{"formula": "clean Ru(0001) vs. a-Si3N4 bearing 4.3 NH2/nm² and 4.3 NH/nm²", "case": "initial uptake of tricarbonyl(2,3-dimethylbutadiene)ruthenium with no inhibitor, precursor partial pressure 10 Pa", "xc": "transition-state theory on optB88-vdW//r2SCAN+rVV10 (no better than guessing on published processes)", "remark": "r2SCAN+rVV10 missed its lab check on sticking probabilities; first steps on ideal surfaces, not a film's selectivity; one patch of a glass that a learned potential made; the slab has a lower form; this approach missed its lab check on selectivity; uptake on Ru(0001) may be too high", "log10 uptake rate on Ru(0001) minus log10 uptake rate on Si3N4 at 150 °C": 14.2, "log10 uptake rate on Ru(0001) minus log10 uptake rate on Si3N4 at 250 °C": 12.3, "log10 uptake rate on Ru(0001) minus log10 uptake rate on Si3N4 at 350 °C": 11.0}